Computed values

r²SCAN+D3(BJ) run on WMoSe4 (P-3m1, #164), neutral Se vacancy (VSe) (site 2 of 4), supercell size: 36 atoms finished: average outward breathing displacement of the defect's nearest neighbours = -0.086 Å, displacement d_max of the most displaced host atom = 0.094 Å
PBE run on Pb4S2SeTe (P2/m), neutral Pb-on-S antisite (site 1 of 2), 32-atom cell finished: average outward breathing displacement of the defect's nearest neighbours = 0.144 Å, displacement d_max of the most displaced host atom = 0.167 Å
PBEsol run on rutile germanium dioxide, neutral O vacancy (VO), supercell size: 24 atoms finished: average outward breathing displacement of the defect's nearest neighbours = -0.053 Å, displacement d_max of the most displaced host atom = 0.112 Å
PBEsol run on NbTaO5 (Pm, #6), neutral Ta vacancy (VTa), supercell size: 28 atoms finished: average outward breathing displacement of the defect's nearest neighbours = 0.121 Å, displacement d_max of the most displaced host atom = 0.585 Å
PBEsol run on Zn3Mg3Se5O (R3, #146), neutral Zn vacancy (VZn) (site 1 of 3), supercell size: 24 atoms finished: average outward breathing displacement of the defect's nearest neighbours = -0.147 Å, displacement d_max of the most displaced host atom = 0.243 Å
PBEsol run on defect chalcopyrite zinc indium selenide, neutral In antisite on the Zn site (InZn), supercell size: 35 atoms finished: average outward breathing displacement of the defect's nearest neighbours = 0.158 Å, displacement d_max of the most displaced host atom = 0.160 Å
PBEsol run on Sr3CaHF7 (Amm2), neutral F vacancy (site 4 of 5), 24-atom cell finished: average outward breathing displacement of the defect's nearest neighbours = 0.007 Å, displacement d_max of the most displaced host atom = 0.075 Å
r2SCAN run on TaW7N8 (Pm), neutral W vacancy (site 2 of 7), 32-atom cell finished: average outward breathing displacement of the defect's nearest neighbours = 0.052 Å, displacement d_max of the most displaced host atom = 0.152 Å